DFT results

ordered Ge0.5Si6.5C in Cm, #8 by SCAN => density of states within about 0.4 eV of the Fermi level 0.082 states/eV per atom